Simulation summary

According to r²SCAN, a (11-20)-oriented omega-phase titanium surface has a work function of 4.5 eV. When Ti (P63/mmc) is measured, the work function is 4.33 eV (approximate).